Calculated properties

formula, space group, system, functional, remark, result
BaLa2ZrO6, P21/c, -1% uniaxial strain along [010], PBEsol, -, electron effective mass 0.65 m_e
Al2TaVO8, Cm, -, PBEsol, -, hole mass (harmonic mean over directions) 3.203 m_e
rock-salt cesium chloride, No. 225, -, PBE+D3, -, electron effective mass 0.43 m_e
Sn2SeTe, -, "sheet, +1% biaxial strain in its plane", r2SCAN, "doubtful: the k-points may have missed a band edge, or a crossing of bands", computed smallest direct gap 1.102 eV